According to r2SCAN, monoclinic K3Li2F7 (potassium lithium fluoride) (#10) has an atomic volume of 13.7 Å^3/atom.

According to r2SCAN, HfTiAu6 (C2/m) has a ⟨V_Bader⟩(Hf) of 12.7 Å³, a ⟨V_Bader⟩(Ti) of 10.4 Å³ and a ⟨V_Bader⟩(Au) of 19.5 Å³.

According to r2SCAN, orthorhombic intermetallic Hf3Ni2Zn9 (#71) has a hafnium 5d occupation number per atom of 3.7, a centre of gravity of the occupied Hf 5d states with respect to the Fermi energy of -2.26 eV, a nickel 3d occupation number per atom of 9.0, a centre of gravity of the occupied Ni 3d states with respect to the Fermi energy of -2.02 eV, a zinc 3d occupation number per atom of 9.9 and a centre of gravity of the occupied Zn 3d states with respect to the Fermi energy of -7.49 eV.

According to r2SCAN, tetragonal SrRh2B2N (#139) has a V_zz at the Sr nucleus of -2.25 ×10²¹ V/m², a η of the EFG at Sr of 0.00, a magnitude of the Sr quadrupole coupling constant of 16.6 MHz, a highest ν_NQR(Sr) of 2.76 MHz, a V_zz at the Rh nucleus of 11.5 ×10²¹ V/m² and a η of the EFG at Rh of 0.00.